DFT results

C16H4I4As4 (P-1) (pressure: 1.5 GPa) was studied in r2SCAN+D3(BJ), where its V/N equals 16.0 Å3/atom.
Mo3Pt3Co2 (Pmm2) (strained +4.5% in shear between [001] and [100]) was studied in rMS-RPBEl, where its net magnetization equals 0.41 μ_B/atom.
Within PET-MAD-S 1.6 (machine-learned potential), ordered Al0.8Ga0.2Sb (I-4) (remark: without LO-TO splitting) is found to have a highest Γ-point phonon frequency of 307 1/cm.
PbCd4S3Te2 (I4/mmm) was studied in GGA-PBEsol, where its V/N equals 24.0 Å3/atom.
Zr2Pt3S5Se5 (P3m1) was studied in r2SCAN+D3(BJ), where its calculated bandgap energy equals 0.29 eV.
Within MACE-MPA-0 (machine-learned potential), TiTaMo5 (Fmm2) is found to have a Voigt–Reuss–Hill shear modulus of 86.08 GPa, a VRH-averaged elastic modulus E of 232.2 GPa, a Poisson's ratio (Voigt–Reuss–Hill average) of 0.349, a v_L (polycrystal) of 5.963 km s⁻¹, a S-wave velocity of the polycrystalline material of 2.875 km s⁻¹ and a Θ_D (elastic) of 380.7 K.
Y2Pt3Pd3 (Pmmm) (on the lattice of Sc2Pt3Pd3) was studied in LAK, where its DOS within ~0.2 eV of E_F equals 0.567 states/eV per atom.
Be8CoIrAl2 (P-4m2) (pressure: 3 GPa) was studied in PET-MAD-S 1.6 (machine-learned potential), where its V/N equals 8.9 Å3/atom.
B4P2BiSb (P3m1) was studied in PET-OMAD-S (machine-learned potential), where its formation energy from the elements equals 0.27 eV per atom.
Within rVV10, TaNb2Se6H3 (Cm) (Cm ordering, 33% unlike pairs) is found to have a formation energy from the elements of -0.70 eV per atom.
Within r²SCAN, Ni2Ag2In5Bi (P3m1) (biaxially strained by -1.5% in the (0001) plane) is found to have a lattice strain Δd/d_0 of the (0001) planes of 1.861 %.
C7H7IN2Se (P-1) (pressure: 2 GPa) was studied in r2SCAN+rVV10+SOC, where its calculated bandgap energy equals 2.93 eV.